HSE06 run on scheelite LuNbO4 in I41/a finished: calculated band gap = 5.35 eV
B3LYP run on CaGe3Se4 in R3m, No. 160 finished: calculated band gap = 1.83 eV
HSE06 run on Lu2PtO2 in P-3m1 finished: calculated band gap = 0.51 eV
HSEsol run on PbLa2Se4 in I-42d finished: calculated band gap = 2.37 eV; vs experiment: PbLa2Se4 (I-43d): band gap 1.26 eV (p-type)
HSE06+D3 run on AgAlP2S6 in P2/c, No. 13 finished: calculated band gap = 3.05 eV
HSE06 run on AgAsTeO6 in P-31c, No. 163 finished: calculated band gap = 2.11 eV
r²SCAN run on NaLi4F5 in Immm, No. 71 finished: calculated band gap = 8.28 eV
r2SCAN+rVV10 run on NaBeP in P-6m2, No. 187 finished: calculated band gap = 0.99 eV
HSE06 run on OF in C2, No. 5 finished: calculated band gap = 4.46 eV
HSE06 run on PbInTeI in R3m, No. 160 finished: calculated band gap = 0.71 eV
HSE06 run on Sm3O3(PO4) in C2/m (remark: 4f levels left out) finished: calculated band gap = 5.77 eV
r²SCAN run on Sr2LaGaV2O9 in P-3m1, No. 164, NSP calculation finished: calculated band gap = 0.00 eV